Calculations on the (1 1 2) tetragonal Au2Pd5Sn surface (space group I4/mmm, no. 139) with DFT-r2SCAN yield a workfunction of 4.88 eV.
Calculations on the (110) surface of Th2NiZnGe2 (space group Pmm2) with DFT-r2SCAN yield a workfunction of 3.54 eV.
Calculations on the (1 1 0) tetragonal Au2Sc surface (space group I4/mmm, no. 139) with DFT-r2SCAN yield a workfunction of 4.25 eV.
Calculations on the (201) surface of Sc2Pt (space group Pnma) with DFT-r2SCAN yield a workfunction of 3.08 eV.
Calculations on the (1 0 1) orthorhombic Al2Ca5 surface (space group Ibam, no. 72) with DFT-r2SCAN yield a workfunction of 2.91 eV.
With DFT-r2SCAN, we obtain for the (10-12) hexagonal B6HfTa2 surface (space group P6/mmm, no. 191) a workfunction of 4.19 eV.
With DFT-r2SCAN, we obtain for the (3 1 1) C15 LaRh2 surface a workfunction of 3.20 eV.
With DFT-r2SCAN, we obtain for the (1 1 2) tetragonal GeSbTi surface (space group P4/nmm, no. 129) a workfunction of 4.53 eV.
Calculations on the (151) surface of Ca2Cd3Sn6 (space group Cmcm) with DFT-r2SCAN yield a workfunction of 3.95 eV.
Calculations on the (010) surface of NiIrO4 (space group Cmmm) with DFT-r2SCAN yield a workfunction of 6.83 eV.
With DFT-r2SCAN, we obtain for the (1 1 1) tetragonal Au3Pd surface (space group I4/mmm, no. 139) a workfunction of 5.09 eV.
Calculations on the (103) surface of ZrMoN2 (space group Pnma) with DFT-r2SCAN yield a workfunction of 3.80 eV.
Calculations on the (1 1 1) tetragonal ordered Sn0.75Ge0.25 surface (space group P-4m2, no. 115) with DFT-r2SCAN yield a workfunction of 4.36 eV.
Calculations on the (0 1 1) orthorhombic AsBa4S2 surface (space group Cmcm, no. 63) with DFT-r2SCAN yield a workfunction of 2.28 eV.
Calculations on the (031) surface of Ho2Th (space group Immm) with DFT-r2SCAN yield a workfunction of 3.64 eV.
With DFT-r2SCAN, we obtain for the (10-10) trigonal Ag2Pt surface (space group P-3m1, no. 164) a workfunction of 4.49 eV.
With DFT-r2SCAN, we obtain for the (10-10) D8₈ Mn5Si3 surface a workfunction of 4.73 eV.
Calculations on the (20-25) surface of Zr2NiAl3 (space group R-3m) with DFT-r2SCAN yield a workfunction of 3.90 eV.
With DFT-r2SCAN, we obtain for the (1 1 1) cubic Co3NPd surface (space group Pm-3m, no. 221) a workfunction of 5.18 eV.
Calculations on the (1 1 1) monoclinic Ca2GePt2 surface (space group C2/c, no. 15) with DFT-r2SCAN yield a workfunction of 2.61 eV.
With DFT-r2SCAN, we obtain for the (5 1 -1) monoclinic MoTc2V8 surface (space group C2/m, no. 12) a workfunction of 4.74 eV.
With DFT-r2SCAN, we obtain for the (100) surface of La3CoSi2 (space group Pnma) a workfunction of 2.83 eV.
Calculations on the (10-13) hexagonal Sc3Sn surface (space group P63/mmc, no. 194) with DFT-r2SCAN yield a workfunction of 3.42 eV.
Calculations on the (1 1 0) 1201-type CuO5Sr2Tl surface with DFT-r2SCAN yield a workfunction of 5.02 eV.